Simulation summary

| crystal | space group | system | method | d(Ge–S) of the most stretched bond at tensile strain ε = 12.5% [Å] | d(Ge–S) of the most stretched bond at tensile strain ε = 15% [Å] | d(Ge–S) of the most stretched bond at tensile strain ε = 17.5% [Å] | d(Ge–S) of the most stretched bond at tensile strain ε = 20% [Å] | d(Ge–S) of the most stretched bond at tensile strain ε = 22.5% [Å] |
|---|---|---|---|---|---|---|---|---|
| Ge (germanium) | Fd-3m | ordered alloy with S on 1 of 16 Ge sites, charge-neutral Ge15S cell with R3m symmetry, under [111] uniaxial tensile stress, remaining stresses zero | r²SCAN | 3.207 | 3.340 | 3.487 | 3.634 | 3.860 |